Computed values

Within LDA, InGaN2 [P-4m2] (remark: doubtful: it includes the strain energy of another functional's geometry) is found to have a formation energy of -0.44 eV per atom.

trigonal Cd5MgS6 [P31m, #157] was studied in r2SCAN, where its hole effective mass mh* harmonically averaged over directions equals 0.499 m_e.

rhombohedral In2O3 [R-3, #148] was studied in HSE06@PBE, where its computed Eg (direct) equals 2.652 eV. Measurements on In2O3 (Ia-3) find a band gap of 2.6 eV.

Within SevenNet-0 (machine-learned potential), HfZrN2 [P4/mmm] (-1% uniaxial strain along [100]) is found to have a mean atomic volume of 12.0 Å³/atom.